Simulation summary

alpha-cristobalite SiO$_{2}$ (101) surface carrying 4.9 × 10¹⁴ single silanols/cm², band of the symmetric Si-C stretch of CH3 bonded to Si (mixed with the symmetric Si-O stretch of O bonded to two Si; one mode per cell) at the reacting site before the step O-SiMe3* + ZnEt2 → O-ZnEt* + SiMe3Et (earlier: SiMe3(NMe2) binds at O-H and loses NMe2 as HNMe2), cell area 1.6 nm² by r2SCAN+rVV10 => d$_{avg}$ of the bonds involved in the stretching mode 1.860 Å, Cartesian interatomic force constant along the bond 15.3 eV/Å²